rev-vdW-DF2 gives the NiCl2* → NiCl* + Cl* reaction on Ni-precovered (22.9 Ni/nm²), Ni-terminated δ-Ni2Si(100) with axes b < a < c (1.05 nm² cell) (remark: this method missed its lab check on clean surfaces' barriers; no saddle was found on the path) an energy of the highest point on the proposed reaction path with respect to the isolated adsorbed products of 0.18 eV, an apparent barrier along the proposed path, referenced to the gas-phase reactant of -4.22 eV and a ΔE_max of the proposed path (covered − clean surface, gas-phase reference) of -0.55 eV.